Calculated properties

Within r2SCAN+rVV10, TaPt2S2Se4 (space group Cm) is found to have a computed bandgap energy of 0.00 eV.
Within MS-PBEl, the (0001) surface of SnTe2 (space group P-3m1) (5.7 Å film) (remark: doubtful: the gap is so narrow that the bands may be crossed or inverted) is found to have a computed bandgap energy of 0.11 eV.
Within HSE, the (101) facet of BeCu$_2$I$_4$ (space group I$\bar{4}$2m, tetragonal) (21.0 Å thick film) is found to have a computed bandgap energy of 3.82 eV.
Within PBEsol+DMFT, the (111) surface of Ir3Rh (space group Pm-3m) (4.4 Å film) is found to have a computed bandgap energy of 0.00 eV.
Within vdW-DF3-opt1, the (100) surface of BaCaSb (space group P4/nmm) (4.9 Å film) is found to have a computed bandgap energy of 0.00 eV.
Within HSE, Hf$_2$Zr$_3$N$_4$ (space group P$\bar{3}$m1, trigonal) is found to have a computed bandgap energy of 0.00 eV.
Within DFT-LDA, the (001) facet of Mo$_2$Rh$_2$Pt$_5$ (space group C2/m, monoclinic) (15.6 Å thick film) is found to have a computed bandgap energy of 0.00 eV.
The (110) facet of CaAuZn$_3$ (space group Cmcm, orthorhombic) (15.3 Å thick film) was studied in DFT-LDA, where its computed bandgap energy equals 0.00 eV.
Within r2SCAN+D3(BJ), Sc$_4$AgCu$_2$Ga (space group R$\bar{3}$m, rhombohedral) is found to have a computed bandgap energy of 0.00 eV.
Within HSE, SrBi2HfS5O (space group P1) is found to have a computed bandgap energy of 2.58 eV.
Hg2SnGeAs4 (space group I-4) was studied in BEEF-vdW, where its computed bandgap energy equals 0.00 eV.
In the lab, Fe3Al (Fm-3m) shows a band gap of 0 eV (metallic, no gap). triiron aluminide (space group I4/mmm, tetragonal) was studied in PBEsol+DMFT, where its computed bandgap energy equals 0.00 eV.